## BN (F-43m), interstitial P
DD-RSH-CAM results
remark: the guest may have taken a host atom's site
nearest-neighbor P-N distance (charge state +3): 1.68 Å
nearest-neighbor P-N distance (charge state +1): 1.68 Å
nearest-neighbor P-N distance (charge state 0): 1.68 Å

## alpha-N₄Si₃, interstitial P (Pᵢ)
r2SCAN results
nearest-neighbor P-N distance (charge state +3): 1.84 Å
nearest-neighbor P-N distance (charge state +2): 1.81 Å
nearest-neighbor P-N distance (charge state +1): 1.86 Å
nearest-neighbor P-N distance (charge state 0): 1.86 Å
nearest-neighbor P-N distance (charge state -1): 1.90 Å
nearest-neighbor P-Si distance (charge state -3): 2.17 Å

## Al7BN8 (Cm), interstitial P, an ordered alloy
r2SCAN results
nearest-neighbor P-N distance (charge state +3): 1.67 Å
nearest-neighbor P-N distance (charge state +1): 1.77 Å
nearest-neighbor P-B distance (charge state 0): 1.80 Å
nearest-neighbor P-B distance (charge state -1): 1.82 Å
nearest-neighbor P-B distance (charge state -3): 1.95 Å

## InAl7N8 (Cm), P on N's site, an ordered alloy, on the 2a site with 4 Al neighbours at a mean 1.94 Å
HSE06 results
remark: this charge state isn't settled
nearest-neighbor P-N distance (charge state +6): 1.69 Å
off-centre displacement of the P atom at charge +6: 1.57 Å
nearest-neighbor P-N distance (charge state +2): 1.84 Å
off-centre displacement of the P atom at charge +2: 0.37 Å
nearest-neighbor P-Al distance (charge state +1): 2.28 Å
off-centre displacement of the P atom at charge +1: 0.06 Å

## YAl3N4 (Cm), interstitial P, an ordered alloy
DD-RSH-CAM results
remark: the guest may have taken a host atom's site; this charge state isn't settled
nearest-neighbor P-N distance (charge state +5): 1.61 Å
nearest-neighbor P-N distance (charge state +4): 1.61 Å

## sinoite (N₂OSi₂), P-for-O substitution (P_{O})
HSE06 results
nearest-neighbor P-N distance (charge state +3): 1.92 Å
off-centre displacement of the P atom at charge +3: 2.04 Å
nearest-neighbor P-N distance (charge state +2): 1.93 Å
off-centre displacement of the P atom at charge +2: 1.31 Å
nearest-neighbor P-Si distance (charge state +1): 2.11 Å
off-centre displacement of the P atom at charge +1: 1.12 Å

## ScAl7N8 (Cm), P on Al's site, an ordered alloy, on the 2a site with 4 N neighbours at a mean 1.91 Å
r2SCAN results
nearest-neighbor P-N distance (charge state -4): 1.88 Å
off-centre displacement of the P atom at charge -4: 0.90 Å

## CN₄Si₂ (Aea2, no. 41), P-for-C substitution (P_{C})
HSE06 results
remark: this charge state isn't settled
nearest-neighbor P-N distance (charge state +1): 1.49 Å
off-centre displacement of the P atom at charge +1: 0.63 Å
nearest-neighbor P-N distance (charge state 0): 1.53 Å
off-centre displacement of the P atom at charge 0: 0.55 Å
nearest-neighbor P-N distance (charge state -1): 1.58 Å
off-centre displacement of the P atom at charge -1: 0.69 Å

## w-AlN, P-for-N substitution (P_{N})
r2SCAN results
remark: this charge state isn't settled
nearest-neighbor P-N distance (charge state +6): 1.71 Å
off-centre displacement of the P atom at charge +6: 1.63 Å
nearest-neighbor P-N distance (charge state +3): 1.80 Å
off-centre displacement of the P atom at charge +3: 0.58 Å
nearest-neighbor P-Al distance (charge state +1): 2.19 Å
off-centre displacement of the P atom at charge +1: 0.02 Å

## Al₇GaN₈ (Cm, no. 8), P-for-N substitution (P_{N}), an ordered alloy, on the 2a site with 3 Al + 1 Ga neighbours at a mean 1.91 Å
HSE06 results
nearest-neighbor P-N distance (charge state +6): 1.71 Å
off-centre displacement of the P atom at charge +6: 1.64 Å
nearest-neighbor P-Al distance (charge state +1): 2.21 Å
off-centre displacement of the P atom at charge +1: 0.00 Å
nearest-neighbor P-Al distance (charge state 0): 2.18 Å
off-centre displacement of the P atom at charge 0: 0.04 Å

## wurtzite GaN (P63mc), interstitial P
HSE06 results
remark: the guest may have taken a host atom's site
nearest-neighbor P-N distance (charge state +5): 1.67 Å